Calculated properties

formula, space group, method, minimum vertical QP gap in eigenvalue-only self-consistent GW with fixed W (evGW0) [eV]
C4H6O3N2, P2_12_12_1, evGW0 from r²SCAN, 7.35